Simulation summary

| Formula | Symmetry | System | Theory | Remark | Magnetic moment per atom [μB per atom] | observed |
|---|---|---|---|---|---|---|
| NiCoSi | F$\bar{4}$3m, no. 216 | - | DFT-PBEsol | - | 0.47 | - |
| AlCoLu | Amm2, no. 38 | - | DFT-PBE | - | 0.09 | - |
| TiVO3 | R3c | -1% biaxial strain in the (10-10) plane | DFT-r2SCAN | - | 0.00 | - |
| fcc Fe | Fm-3m | - | LAK | not the ground state | 2.89 | Fe (fcc, Fm-3m): saturation moment per atom 2.5 μB (film, metastable fcc, epitaxial, high-spin, lattice constant 3.65 A) |
| Sn$_2$Cu$_4$SiGeO$_{12}$ | R3, no. 146 | - | r2SCAN+rVV10 | - | 0.20 | - |
| PtVS$_4$ | P2/m, no. 10 | at 2 GPa | DFT-PBE | - | 0.18 | - |
| Ga$_2$FeTe$_4$ | P$\bar{4}$2m, no. 111 | - | PW91 | - | 0.00 | - |
| Co$_3$ScP$_2$ | P6/mmm, no. 191 | - | DFT-PBE | - | 0.03 | - |
| Al$_2$Ni$_3$Pt$_3$ | Pmmm, no. 47 | +2.4% isotropic strain within the (001) plane | DFT (LDA) | - | 0.14 | - |
| Mn$_3$SrBaF$_{10}$ | C2/m, no. 12 | - | PBE+U | - | 0.00 | - |
| VHfSe$_4$ | - | two-dimensional structure, biaxial in-plane strain ε = +4% | MS2 | - | 0.19 | - |
| Ag2CuTi | P4/mmm | at 16 GPa | AM05 | - | 0.39 | - |